Relaxed structures from a DFT study of an In vacancy near the interface of Al2O3 on cation-terminated In0.5Ga0.5As(001)

They can include metastable forms and reference structures, such as a clean host or a free molecule. Learned potentials proposed many of the starting structures, and made any amorphous part.

A periodic cell (Al58As48Ga28H2In27O98, charge -3), relaxed in r2SCAN:
261
Lattice="11.849 0 0 0 11.7451 0 0.4268 0.5867 31.418" pbc="T T T"
Ga 2.296 2.742 0.053
Ga 9.04 3.088 0.077
In 6.454 5.673 0.092
O 7.888 10.566 0.203
In 11.421 6.621 0.296
In 6.126 0.015 0.527
Ga 2.876 9.158 0.887
Ga 9.069 9.321 0.964
As 4.376 4.613 1.502
As 7.68 1.764 1.699
As 10.27 4.678 1.658
As 10.72 10.898 1.74
As 1.373 1.265 1.759
As 7.582 7.492 1.779
As 1.575 7.408 1.881
As 4.428 10.589 2.07
In 0.18 3.167 3.009
In 5.986 3.292 3.066
Ga 9.144 0.268 3.19
Ga 3.19 6.016 3.159
Ga 8.92 6.057 3.236
In 0.093 9.178 3.224
Ga 2.979 0.409 3.333
In 6.043 8.955 3.312
As 1.731 4.61 4.63
As 4.493 1.802 4.704
As 10.356 1.86 4.686
As 7.574 4.62 4.727
As 4.356 7.578 4.75
As 10.345 7.593 4.654
As 7.675 10.54 4.657
As 1.726 10.537 4.786
In 6.056 0.251 6.107
In 11.916 0.311 6.105
Ga 3.073 3.203 6.138
In 0.138 6.126 6.059
Ga 8.997 9.063 6.118
Ga 8.979 3.206 6.173
In 6.008 6.131 6.157
Ga 3.048 9.078 6.215
As 1.699 1.737 7.628
As 10.371 4.696 7.612
As 1.678 7.585 7.647
As 7.621 7.618 7.629
As 4.447 10.561 7.644
As 10.343 10.555 7.612
As 7.62 1.722 7.651
As 4.412 4.669 7.652
Ga 3.061 0.275 9.075
Ga 8.992 0.26 9.084
In 6.024 3.205 9.089
In 11.946 3.208 9.075
Ga 3.055 6.135 9.082
Ga 9.01 6.158 9.058
In 6.022 9.079 9.095
In 11.921 9.077 9.069
As 7.645 4.697 10.547
As 1.671 10.552 10.547
As 4.416 1.748 10.575
As 10.357 1.733 10.579
As 1.676 4.701 10.569
As 4.426 7.581 10.572
As 10.353 7.6 10.587
As 7.628 10.54 10.577
In 6.06 0.309 12.015
Ga 3.044 3.241 11.99
Ga 9.005 3.243 12.006
In 6.071 6.155 12.041
Ga 3.008 9.043 11.959
Ga 8.971 9.056 12.024
In 11.947 0.261 12.055
In 11.954 6.147 12.078
As 4.394 10.515 13.354
As 1.659 1.837 13.489
As 7.641 1.821 13.494
As 4.45 4.664 13.478
As 10.329 10.498 13.5
As 10.35 4.678 13.564
As 7.656 7.597 13.57
As 1.667 7.659 13.564
Ga 3.07 0.278 14.736
Ga 8.992 0.293 14.882
Ga 3.1 6.147 14.896
In 6.003 9.157 14.875
In 5.984 3.198 15.014
In 11.886 3.204 15.091
Ga 9.061 6.155 15.094
In 11.758 8.959 15.084
As 1.581 10.714 16.181
As 4.528 1.435 16.331
As 7.479 10.76 16.31
As 1.858 4.632 16.41
As 4.506 7.595 16.383
As 10.357 1.58 16.52
As 7.67 4.55 16.523
As 10.435 7.412 16.758
Ga 2.925 9.134 17.388
Ga 8.794 9.09 17.469
Ga 3.095 2.841 17.627
In 6.429 6.442 17.768
In 0.424 0.476 18.024
Ga 8.874 2.835 18.019
O 1.582 8.04 18.142
In 6.116 0.377 18.276
O 7.388 8.16 18.366
In 1.164 6.046 18.452
O 1.634 2.105 18.613
O 7.864 1.49 18.936
O 4.31 3.358 18.951
H 9.634 3.696 19.058
O 2.817 10.087 19.08
O 8.762 10.161 19.108
O 3.226 6.003 19.544
O 4.379 0.721 19.613
Al 1.38 9.011 19.587
Al 7.241 9.289 19.734
O 5.74 10.242 19.666
Al 4.529 4.856 19.804
O 5.975 5.893 19.765
O 11.523 9.319 19.809
O 0.755 4.557 19.865
O 11.688 11.746 19.966
Al 1.179 2.887 20.132
Al 10.211 10.621 20.119
Al 4.065 10.809 20.15
O 11.963 6.967 20.533
Al 4.419 2.259 20.602
Al 8.03 1.473 20.756
O 6.305 2.251 20.888
O 11.477 2.469 20.86
O 2.351 8.376 20.931
O 9.59 0.468 21.113
O 2.633 2.889 21.13
Al 3.079 6.83 21.072
O 7.226 8.199 21.169
Al 0.474 5.489 21.323
Al 11.07 8.318 21.328
O 4.739 4.046 21.379
Al 6.214 6.716 21.356
O 9.638 9.504 21.385
O 8.6 3.081 21.527
Al 11.447 0.813 21.652
O 3.235 10.649 21.804
Al 6.77 3.678 21.939
O 7.356 11.934 21.919
Al 10.32 3.263 21.994
O 2.151 5.647 22.048
O 4.569 6.905 21.971
O 4.347 1.206 22.196
O 10.957 4.895 22.265
O 6.947 5.434 22.345
O 1.269 0.918 22.416
O 9.944 7.37 22.448
Al 3.095 4.058 22.476
Al 8.541 8.534 22.47
O 0.393 9.064 22.494
Al 2.205 9.274 22.472
Al 6.011 1.063 22.667
Al 9.009 11.485 22.812
Al 2.904 12.122 22.843
O 10.895 11.411 23.01
O 11.028 2.31 23.302
O 6.559 2.672 23.373
Al 10.267 6.03 23.527
O 1.619 3.733 23.62
O 2.917 8.093 23.611
O 8.569 9.948 23.63
O 4.196 4.726 23.727
Al 1.052 2.047 23.84
O 7.65 7.673 23.792
Al 11.843 10.205 23.813
Al 3.829 6.539 23.852
O 8.883 1.13 23.964
Al 7.239 5.997 24.065
O 1.83 10.323 24.061
O 8.938 5.159 24.247
O 2.822 1.282 24.383
O 11.762 6.347 24.442
O 6.217 12.178 24.402
Al 7.381 1.746 24.621
Al 1.192 5.102 24.745
O 5.354 6.845 24.672
Al 10.316 1.694 24.984
Al 8.193 8.926 25.074
Al 2.422 8.955 25.095
O 2.637 5.96 25.221
O 11.001 9.505 25.172
O 12.104 1.48 25.292
Al 5.067 4.556 25.266
O 6.803 4.765 25.252
O 6.379 9.538 25.36
O 9.471 7.533 25.546
Al 11.407 7.758 25.717
O 10.267 3.384 25.838
Al 8.546 4.148 25.761
Al 3.716 1.419 25.93
Al 5.431 8.156 25.885
Al 6.127 11.204 25.912
O 7.901 2.509 26.037
O 4.673 2.965 25.981
O 1.251 8.306 26.197
O 3.753 8.71 26.194
O 9.767 0.501 26.335
O 1.074 4.298 26.318
O 4.598 11.76 26.548
O 8.602 9.707 26.647
Al 10.305 10.489 26.659
O 4.551 5.361 26.848
Al 0.751 0.987 26.893
O 12.156 11.076 26.878
Al 2.656 5.103 27.027
O 2.406 1.457 27.142
Al 11.477 3.629 27.128
O 11.141 6.568 27.059
Al 9.373 6.665 27.088
O 6.589 7.475 27.072
O 6.99 12.044 27.245
O 8.673 5.081 27.285
Al 8.477 1.312 27.481
Al 2.643 8.09 27.62
Al 4.88 3.653 27.772
O 11.588 2.038 27.919
O 1.932 6.449 27.964
Al 7.636 8.887 28.036
O 10.844 9.413 28.121
O 3.149 3.813 28.174
Al 5.595 6.377 28.155
O 4.187 7.552 28.415
O 6.029 9.734 28.374
Al 5.434 12.057 28.43
O 4.931 2.063 28.47
O 8.416 2.706 28.548
O 6.186 4.689 28.54
Al 12.12 6.216 28.46
O 8.865 7.512 28.478
Al 0.459 10.313 28.458
O 11.722 4.512 28.68
O 2.04 9.492 28.655
Al 3.096 1.927 28.777
Al 7.918 4.298 28.783
O 9.347 12.179 28.962
O 3.703 11.899 29.187
Al 10.901 1.176 29.398
Al 5.177 8.625 29.436
O 8.483 9.608 29.445
Al 10.008 8.524 29.46
O 12.055 11.637 29.513
O 11.479 7.235 29.672
O 6.215 7.197 29.757
O 1.8 2.321 29.919
Al 2.897 10.547 29.897
Al 8.166 11.239 29.871
O 6.553 11.998 29.88
Al 0.512 3.528 30.048
O 10.826 2.65 30.522
O 8.301 4.806 30.475
O 4.182 9.429 30.583
H 4.149 3.217 30.838
O 1.347 4.589 31.148
O 10.403 8.79 31.195
O 2.08 10.707 31.401

A periodic cell (Al58As48Ga28H2In27O98, charge -1), relaxed in r2SCAN:
261
Lattice="11.849 0 0 0 11.7451 0 0.4268 0.5867 31.418" pbc="T T T"
In 6.361 5.618 0
Ga 2.176 1.939 0.195
O 0.985 3.512 0.175
O 7.904 10.704 0.2
In 11.324 6.869 0.351
In 6.062 0.085 0.504
Ga 2.881 9.246 0.867
Ga 8.741 9.248 0.937
As 4.284 4.614 1.398
As 7.595 1.982 1.535
As 10.244 4.772 1.556
As 7.446 7.345 1.743
As 1.55 7.504 1.869
As 1.019 0.795 1.954
As 4.465 10.579 2.099
In 0.419 3.292 2.415
As 9.683 10.407 2.914
In 5.88 3.387 3.038
Ga 9.22 0.994 3.055
Ga 3.183 6.012 3.119
Ga 8.88 5.996 3.229
In 5.976 8.827 3.299
Ga 2.898 0.261 3.371
In 0.119 8.995 3.538
As 1.765 4.479 4.458
As 4.492 1.715 4.596
As 7.83 10.198 4.599
As 10.556 2.147 4.667
As 7.538 4.57 4.718
As 10.344 7.342 4.757
As 4.325 7.505 4.762
As 1.726 10.474 4.925
In 6.163 0.232 5.982
In 11.834 0.313 6.077
Ga 3.087 3.11 6.069
In 0.212 5.878 6.063
Ga 8.978 3.184 6.185
In 5.989 6.066 6.176
Ga 9.043 8.823 6.246
Ga 3.061 8.972 6.289
As 7.656 1.645 7.616
As 1.702 1.676 7.577
As 4.394 4.572 7.616
As 1.677 7.449 7.64
As 4.55 10.5 7.555
As 10.351 10.469 7.586
As 10.384 4.601 7.659
As 7.6 7.487 7.7
Ga 3.112 0.22 9.007
In 0.129 3.112 9.106
In 6.024 3.121 9.062
Ga 3.067 6.038 9.096
Ga 9.035 6.064 9.114
In 6.035 9.027 9.123
In 11.948 8.999 9.053
Ga 9.007 11.909 9.084
As 4.429 1.676 10.549
As 7.642 4.601 10.543
As 1.721 10.487 10.484
As 10.37 1.637 10.568
As 1.687 4.63 10.579
As 4.44 7.508 10.559
As 10.374 7.545 10.582
As 7.643 10.481 10.586
Ga 3.034 8.991 11.947
In 6.072 0.258 12.022
Ga 3.062 3.169 11.99
Ga 9.018 3.159 12.002
Ga 8.994 8.99 12.031
In 11.989 11.923 12.034
In 6.079 6.081 12.052
In 11.968 6.096 12.086
As 4.415 10.461 13.348
As 1.679 1.765 13.468
As 7.651 1.768 13.492
As 4.439 4.609 13.48
As 10.376 4.595 13.54
As 1.693 7.611 13.545
As 10.353 10.44 13.487
As 7.674 7.537 13.566
Ga 3.102 11.981 14.739
Ga 3.082 6.088 14.922
In 6.013 9.098 14.882
Ga 9.023 11.994 14.873
In 5.995 3.161 15.011
In 11.957 3.174 15.091
Ga 9.041 6.031 15.058
In 11.834 8.955 15.067
As 1.63 10.683 16.198
As 4.505 1.453 16.336
As 7.472 10.748 16.284
As 4.519 7.536 16.377
As 10.388 1.548 16.486
As 7.665 4.523 16.529
As 1.782 4.69 16.475
As 10.393 7.414 16.682
Ga 2.93 9.045 17.4
Ga 8.774 9.109 17.484
Ga 3.084 2.906 17.634
In 6.444 6.433 17.797
In 0.46 0.477 18.01
Ga 8.904 2.802 17.989
O 1.547 8.006 18.137
In 6.1 0.397 18.279
In 0.524 6.186 18.298
O 7.396 8.165 18.383
O 1.635 2.127 18.596
O 7.865 1.497 18.915
O 4.347 3.352 18.94
H 9.693 3.674 19.001
O 2.84 10.034 19.068
O 8.764 10.183 19.094
O 3.379 6.043 19.5
O 4.35 0.726 19.595
Al 1.374 8.999 19.568
Al 7.245 9.312 19.745
O 5.751 10.274 19.655
O 0.744 4.63 19.76
Al 4.588 4.859 19.787
O 6.084 5.847 19.79
O 11.523 9.356 19.799
O 11.689 11.78 19.94
Al 1.175 2.965 20.083
Al 10.21 10.66 20.107
Al 4.058 10.812 20.134
O 11.821 6.978 20.447
Al 4.408 2.27 20.581
Al 8.036 1.504 20.74
O 11.489 2.521 20.842
O 6.304 2.245 20.874
O 2.292 8.347 20.931
Al 3.121 6.838 20.988
O 9.599 0.508 21.088
O 2.625 2.954 21.098
Al 0.485 5.534 21.24
O 7.222 8.233 21.182
Al 11.034 8.357 21.313
O 4.774 4.052 21.376
Al 6.223 6.74 21.359
O 9.618 9.543 21.373
O 8.6 3.123 21.491
Al 11.458 0.851 21.607
O 3.205 10.657 21.777
Al 6.739 3.72 21.899
O 7.376 11.967 21.919
Al 10.321 3.313 21.964
O 2.146 5.686 21.977
O 4.575 6.963 21.969
O 4.342 1.214 22.168
O 10.986 4.943 22.224
O 1.266 0.969 22.389
Al 3.091 4.113 22.45
O 6.96 5.469 22.354
O 9.932 7.413 22.462
Al 8.531 8.578 22.482
O 0.363 9.077 22.49
Al 2.177 9.282 22.45
Al 6.016 1.11 22.631
Al 9.017 11.534 22.805
Al 2.891 12.142 22.816
O 10.899 11.462 22.983
O 11.024 2.399 23.303
O 6.558 2.725 23.343
Al 10.307 6.053 23.492
O 1.627 3.792 23.626
O 2.893 8.136 23.617
O 8.582 9.995 23.638
O 4.181 4.798 23.699
Al 1.048 2.106 23.802
Al 3.818 6.602 23.813
O 7.642 7.718 23.817
Al 11.825 10.243 23.792
O 8.898 1.185 23.958
Al 7.303 6.022 24.045
O 1.807 10.365 24.04
O 8.979 5.2 24.243
O 2.828 1.331 24.344
O 6.227 0.499 24.384
O 11.758 6.387 24.467
Al 7.391 1.817 24.585
O 5.307 6.872 24.709
Al 1.196 5.143 24.762
Al 10.326 1.772 24.973
Al 2.403 9.011 25.087
Al 8.191 8.983 25.084
Al 5.06 4.705 25.25
O 2.638 6.003 25.244
O 11.01 9.57 25.186
O 12.109 1.533 25.261
O 6.818 4.84 25.258
O 6.375 9.6 25.36
O 9.472 7.607 25.583
Al 11.397 7.802 25.728
Al 8.568 4.21 25.759
Al 3.74 1.508 25.864
O 10.285 3.449 25.896
Al 5.412 8.222 25.871
Al 6.138 11.277 25.883
O 7.908 2.57 26.016
O 4.661 3.081 25.962
O 1.242 8.358 26.211
O 3.737 8.797 26.193
O 9.781 0.576 26.333
O 1.068 4.374 26.361
O 4.62 11.86 26.528
Al 10.307 10.561 26.649
O 8.595 9.783 26.659
Al 0.767 1.067 26.85
O 4.539 5.441 26.88
O 12.155 11.164 26.915
Al 2.643 5.18 27.048
O 2.425 1.534 27.083
O 11.129 6.611 27.107
Al 9.36 6.744 27.113
O 6.571 7.564 27.084
Al 11.494 3.718 27.195
O 7.001 12.103 27.241
O 8.665 5.156 27.282
Al 8.481 1.387 27.444
Al 2.625 8.168 27.611
Al 4.874 3.729 27.744
O 11.633 2.107 27.937
O 1.922 6.528 28.011
Al 7.616 8.97 28.032
Al 5.571 6.452 28.14
O 10.829 9.495 28.134
O 3.145 3.872 28.202
O 4.17 7.637 28.412
O 6.019 9.829 28.392
Al 5.444 12.117 28.385
O 4.952 2.139 28.457
O 8.441 2.776 28.538
O 6.17 4.76 28.549
Al 12.111 6.314 28.513
O 8.85 7.6 28.501
Al 0.44 10.397 28.485
Al 3.132 1.97 28.688
Al 7.895 4.36 28.73
O 2.017 9.562 28.673
O 11.84 4.581 28.815
O 9.332 12.248 28.937
O 3.716 11.952 29.136
Al 10.885 1.227 29.363
Al 5.164 8.698 29.423
Al 9.98 8.639 29.464
O 8.445 9.685 29.484
O 11.996 11.674 29.59
O 6.192 7.266 29.748
O 11.441 7.348 29.725
Al 8.15 11.337 29.848
O 1.839 2.256 29.878
Al 2.909 10.617 29.87
O 6.536 12.081 29.879
Al 0.587 3.505 30.143
O 8.289 4.896 30.406
O 10.843 2.681 30.523
O 4.17 9.488 30.585
O 10.379 9.01 31.233
H 4.158 2.497 31.402
Ga 9.49 3.794 31.367
O 2.129 10.852 31.39

A periodic cell (Al58As48Ga28H2In27O98, charge +1), relaxed in r2SCAN:
261
Lattice="11.849 0 0 0 11.7451 0 0.4268 0.5867 31.418" pbc="T T T"
In 6.613 5.709 0.035
Ga 9.126 3.255 0.225
Ga 2.855 3.477 0.176
O 7.798 10.539 0.188
In 11.324 6.631 0.33
In 6.096 0.085 0.463
Ga 2.972 9.225 0.936
Ga 8.924 9.249 0.925
As 4.414 4.836 1.495
As 7.661 1.815 1.648
As 10.471 4.612 1.783
As 7.525 7.438 1.85
As 1.522 7.532 1.797
As 10.549 10.748 1.823
As 4.307 10.842 2.068
In 0.519 2.74 3.068
In 5.925 3.248 3.067
Ga 9.068 0.344 3.203
Ga 3.026 6.123 3.188
Ga 8.968 6.012 3.293
In 5.936 9.067 3.299
In 11.891 9.145 3.337
Ga 2.696 0.604 3.39
As 10.378 1.842 4.646
As 1.69 4.602 4.598
As 7.643 10.563 4.615
As 4.409 1.826 4.689
As 7.524 4.61 4.683
As 4.324 7.602 4.7
As 10.304 7.568 4.698
As 1.662 10.575 4.79
In 6.005 0.254 6.104
Ga 8.958 3.208 6.148
In 0.09 6.089 6.107
Ga 8.948 9.074 6.139
In 11.857 0.305 6.192
Ga 3.073 3.277 6.173
In 5.986 6.148 6.152
Ga 3.022 9.09 6.216
As 7.602 1.718 7.603
As 1.683 1.771 7.604
As 10.327 4.662 7.611
As 1.654 7.583 7.616
As 7.582 7.628 7.613
As 10.295 10.532 7.627
As 4.417 10.559 7.622
As 4.414 4.701 7.656
Ga 3.033 0.291 9.072
Ga 8.951 0.256 9.096
In 6.02 3.205 9.092
In 11.924 3.199 9.105
Ga 3.036 6.15 9.099
Ga 8.973 6.153 9.063
In 5.991 9.085 9.114
In 11.901 9.062 9.086
As 4.406 1.744 10.548
As 7.619 4.699 10.544
As 1.653 10.556 10.524
As 10.33 1.715 10.566
As 1.656 4.708 10.557
As 4.409 7.583 10.571
As 10.329 7.582 10.568
As 7.601 10.539 10.574
In 6.037 0.311 12.027
Ga 3.029 3.233 11.982
Ga 8.987 3.233 12.004
Ga 8.954 9.041 12.022
Ga 2.995 9.054 11.962
In 11.928 0.252 12.062
In 6.04 6.146 12.068
In 11.932 6.146 12.087
As 4.389 10.51 13.352
As 1.653 1.821 13.468
As 7.626 1.819 13.484
As 10.355 4.641 13.545
As 4.409 4.655 13.478
As 1.662 7.655 13.543
As 10.308 10.484 13.49
As 7.648 7.59 13.572
Ga 3.07 0.279 14.738
Ga 8.99 0.297 14.879
Ga 3.053 6.128 14.922
In 5.983 9.144 14.889
In 5.966 3.199 15.005
In 11.934 3.218 15.097
Ga 9.016 6.068 15.06
In 11.803 8.998 15.062
As 1.613 10.704 16.199
As 4.498 1.471 16.326
As 7.465 10.767 16.3
As 4.5 7.565 16.374
As 10.371 1.583 16.487
As 7.647 4.542 16.524
As 1.774 4.715 16.479
As 10.382 7.439 16.678
Ga 2.906 9.06 17.402
Ga 8.764 9.116 17.491
Ga 3.078 2.916 17.617
In 6.426 6.451 17.782
In 0.438 0.491 18
Ga 8.889 2.826 17.994
O 1.54 8.006 18.154
In 6.1 0.399 18.268
In 0.503 6.193 18.296
O 7.387 8.168 18.39
O 1.632 2.129 18.58
O 7.87 1.499 18.924
O 4.351 3.338 18.935
H 9.659 3.704 19.018
O 2.833 10.03 19.086
O 8.768 10.167 19.122
O 3.393 6.03 19.507
O 4.361 0.708 19.6
Al 1.381 8.992 19.588
O 5.749 10.254 19.681
O 0.75 4.63 19.765
Al 4.604 4.847 19.772
O 6.097 5.837 19.786
Al 7.242 9.302 19.757
O 11.53 9.342 19.84
O 11.689 11.766 19.939
Al 1.178 2.962 20.066
Al 10.22 10.64 20.115
Al 4.066 10.792 20.138
O 11.828 6.97 20.48
Al 4.404 2.259 20.559
Al 8.056 1.484 20.739
O 11.505 2.503 20.841
O 6.312 2.213 20.898
Al 3.133 6.823 20.99
O 2.304 8.332 20.953
O 9.619 0.497 21.116
O 2.63 2.934 21.083
Al 0.5 5.52 21.247
O 7.236 8.217 21.201
Al 6.238 6.72 21.348
Al 11.046 8.349 21.341
O 4.788 4.036 21.364
O 9.632 9.553 21.419
O 8.608 3.104 21.506
Al 11.471 0.831 21.604
O 3.226 10.635 21.804
Al 6.749 3.705 21.896
O 7.392 11.945 21.926
Al 10.337 3.29 21.954
O 2.167 5.669 21.998
O 4.591 6.936 21.984
O 4.339 1.227 22.169
O 11.002 4.917 22.238
O 1.275 0.93 22.396
Al 3.113 4.078 22.425
O 6.969 5.452 22.36
O 9.94 7.403 22.489
Al 8.536 8.562 22.495
O 0.379 9.059 22.527
Al 2.198 9.258 22.474
Al 6.023 1.114 22.584
Al 9.025 11.503 22.803
Al 2.91 12.133 22.801
O 10.907 11.46 23.04
O 11.047 2.363 23.296
O 6.557 2.721 23.354
Al 10.325 6.029 23.492
O 1.653 3.748 23.611
O 2.926 8.099 23.639
O 4.198 4.749 23.693
O 8.592 9.976 23.673
Al 1.065 2.066 23.804
Al 3.856 6.559 23.776
O 7.651 7.694 23.849
Al 11.847 10.229 23.818
O 8.88 1.172 23.97
Al 7.303 5.993 24.048
O 1.825 10.32 24.092
O 8.988 5.189 24.261
O 6.2 0.481 24.362
O 2.821 1.291 24.353
O 11.797 6.353 24.461
Al 7.366 1.794 24.582
Al 1.25 5.112 24.723
O 5.331 6.789 24.727
Al 10.351 1.704 24.909
Al 8.219 8.949 25.092
Al 2.435 8.964 25.105
Al 5.064 4.665 25.245
O 11.068 9.557 25.247
O 12.121 1.485 25.28
O 6.83 4.784 25.264
O 2.69 5.945 25.266
O 6.382 9.548 25.384
O 9.52 7.578 25.582
Al 8.561 4.156 25.727
Al 11.44 7.757 25.717
O 10.264 3.381 25.833
Al 6.089 11.23 25.815
Al 3.709 1.465 25.869
Al 5.44 8.15 25.868
O 4.63 3.041 25.985
O 7.856 2.515 26.072
O 1.281 8.305 26.244
O 3.772 8.716 26.222
O 9.786 0.502 26.3
O 1.116 4.291 26.312
O 4.597 11.81 26.525
O 8.618 9.718 26.688
Al 10.324 10.5 26.691
Al 0.734 1.069 26.897
O 4.567 5.357 26.933
Al 2.67 5.087 27.04
O 2.409 1.499 27.121
Al 11.494 3.709 27.086
O 11.171 6.529 27.074
Al 9.405 6.668 27.078
O 6.583 7.494 27.097
O 12.131 11.18 27.088
O 6.976 12.015 27.191
Al 8.454 1.243 27.316
O 8.724 5.068 27.277
Al 2.671 8.048 27.594
Al 4.899 3.656 27.752
O 11.526 2.108 27.926
O 1.965 6.43 28.003
Al 7.634 8.88 28.027
Al 5.62 6.354 28.151
O 10.854 9.415 28.185
O 3.159 3.804 28.295
Al 5.467 12.063 28.349
O 4.965 2.072 28.47
O 8.778 2.73 28.523
O 6.276 4.633 28.53
Al 12.152 6.217 28.48
O 4.199 7.547 28.466
O 8.864 7.478 28.484
O 6.039 9.742 28.464
Al 0.465 10.273 28.542
Al 3.14 1.904 28.731
O 11.856 4.491 28.719
O 2.056 9.457 28.687
Al 8.017 4.314 28.759
O 9.295 12.148 28.903
O 3.759 11.872 29.116
Al 10.229 1.867 29.156
Al 9.99 8.491 29.461
Al 5.218 8.578 29.474
O 8.477 9.572 29.466
O 11.478 7.218 29.696
Al 3.082 10.453 29.743
O 1.725 2.001 29.848
O 6.237 7.149 29.765
Al 8.128 11.206 29.842
O 12.041 11.485 29.826
O 6.567 12.062 29.825
Al 0.684 3.451 30.039
O 8.371 4.808 30.463
O 10.853 2.787 30.563
O 4.193 9.399 30.639
H 3.962 2.731 31.15
O 1.589 4.464 31.154
O 10.355 8.765 31.204
O 2.213 10.919 31.238
As 0.962 12.238 31.183
